At the DFT-PBE level, TiPd6Ge3Si3 in P3m1 (remark: not the ground state) shows a magnetic moment of 0.07 μB/atom.